First-principles data

Within r²SCAN, SrLaMnSbO6 (Pc) is found to have an E(lowest non-altermagnetic order) − E(lowest altermagnetic order) of -0.3 meV per magnetic atom.